crystal  space group  system  method  result
AlO6Sc3  Cmc21, orthorhombic  nitrogen substitutional on oxygen (site 2 of 4), site fraction 1/24  SevenNet-l3i5 (machine-learned potential)  substitution energy 4.8 eV
HoRu2Si2  I4/mmm  -  optPBE-vdW  net magnetic moment 0.7 μB per atom
CuO4RhZn  Imma, orthorhombic  neutral zinc antisite on the rhodium site, 28-site supercell  DFT-PBEsol  density of states within about 0.4 eV of the Fermi level 0.662 states/eV per atom
CdMgTe2  R3m, rhombohedral  (11-20) surface plane, 11.4 Å slab  DFT (LDA)  electron affinity 3.9 eV